According to ωB97M-V/SMD//B3LYP-D4, the first transition state in the aqueous cleavage of the Ga-N bond of Ga(NH2)2(NH3)-NHGa(NH2)2(NH3) (a cluster model of GaN) by HF2⁻ (3 further explicit waters, etchant at 1 mol/L, a path on which the metal first binds the new group; at this point: Ga-F forms) has a WBI of the Ga–N bond to the leaving group of 0.49, a net atomic charge of the gallium centre from intrinsic atomic orbitals of 1.19 e, a q$_{IAO}$(leaving N) of -0.92 e and a Wiberg index of the developing Ga···F bond of 0.16.

According to ωB97M-V/SMD//B3LYP-D4, the first transition state in the aqueous cleavage of the Ga-N bond of Ga(NH2)2(NH3)-NHGa(NH2)2(NH3) (a cluster model of GaN) by F⁻ (3 further explicit waters, etchant at 1 mol/L, a path on which the metal first binds the new group; at this point: Ga-F forms) has a WBI of the Ga–N bond to the leaving group of 0.48, a net atomic charge of the gallium centre from intrinsic atomic orbitals of 1.20 e, a q$_{IAO}$(leaving N) of -0.93 e and a Wiberg index of the developing Ga···F bond of 0.19.